Computed values

Task: estimate the EAM (force field) result for TaCo₂Ni (space group I4̄m2, tetragonal) (remark: without LO-TO splitting).
Answer: highest optical phonon frequency at Γ 285 1/cm

Q: What does LDA give for hexagonal PtSn?
A: The density of states within about 0.4 eV of the Fermi energy is 0.367 states/eV per atom.